DFT results

half-Heusler ScNiBi; DFT (r2SCAN); Pugh ratio (K/G): 1.63; longitudinal sound velocity: 4.57 km s⁻¹; speed of sound (transverse waves): 2.65 km s⁻¹; mean acoustic wave velocity: 2.95 km s⁻¹; Debye temp.: 323 K; κ$_{ph}$,min: 0.75 W/(m·K)
MgTi$_{2}$MnIr$_{2}$Al$_{2}$ [P-4m2, tetragonal]; DFT (r2SCAN) (remark: metallic, and in good metals electrons carry most of the heat); Pugh ratio (K/G): 2.21; longitudinal sound velocity: 5.50 km s⁻¹; speed of sound (transverse waves): 2.92 km s⁻¹; mean acoustic wave velocity: 3.27 km s⁻¹; Debye temp.: 396 K; κ$_{ph}$,min: 1.0 W/(m·K)
La$_{4}$Ni$_{2}$Ag$_{3}$ [P2/m, monoclinic]; DFT (r2SCAN) (remark: metallic, and in good metals electrons carry most of the heat); Pugh ratio (K/G): 2.96; longitudinal sound velocity: 3.24 km s⁻¹; speed of sound (transverse waves): 1.57 km s⁻¹; mean acoustic wave velocity: 1.76 km s⁻¹; Debye temp.: 181 K; κ$_{ph}$,min: 0.42 W/(m·K)
Ba$_{2}$PtAuIn$_{4}$ [Amm2, orthorhombic]; DFT (r2SCAN) (remark: metallic, and in good metals electrons carry most of the heat); Pugh ratio (K/G): 2.25; longitudinal sound velocity: 3.00 km s⁻¹; speed of sound (transverse waves): 1.59 km s⁻¹; mean acoustic wave velocity: 1.77 km s⁻¹; Debye temp.: 174 K; κ$_{ph}$,min: 0.37 W/(m·K)